Calculated properties

At the DFT-PBE level, the zinc-blende SnC (1 1 0) surface (space group F-43m, no. 216) (slab thickness 5.4 Å, H-passivated) shows a distance between the film's outermost nuclei other than H of 3.572 Å and a shortest distance between two atoms other than H of 2.178 Å.
According to DFT-PBEsol, the (10-10) surface of hexagonal diamond Sn (space group P63/mmc) (8.0 Å film, hydrogen-capped) has a distance between the film's outermost nuclei other than H of 5.200 Å and a shortest distance between two atoms other than H of 2.803 Å.
According to DFT-PBEsol, the Ge (1 1 1) surface (slab thickness 19.7 Å, H-passivated) has a distance between the film's outermost nuclei other than H of 17.09 Å and a shortest distance between two atoms other than H of 2.445 Å.
According to DFT-PBEsol, the wurtzite SiC (10-10) surface (slab thickness 13.3 Å, H-passivated) has a distance between the film's outermost nuclei other than H of 11.53 Å and a shortest distance between two atoms other than H of 1.876 Å.